Computed values

[RPBE ΔSCF on r²SCAN+rVV10 geometries] clean (001)-oriented C54 TiSi2 surface, Pt atom (in C3H9Pt; bonded to 3 C, and to 2 Si and Ti of the surface) of reacted Pt(MeCp)Me3 (split into C3H9Pt (on Si and Ti) and C6H7 (on Ti)), coverage = 0.64/nm2 (remark: not checked against measurements; the thin slab distorts; the surface is metastable, as it has a lower form; other products may be lower; less sure for a transition metal in a compound): core-level Pt 4f7/2 binding-energy shift (relative to Pt bonded to 8 C in gaseous Pt(MeCp)Me3, after adding the adsorbate-free surface's work function) = -2.19 eV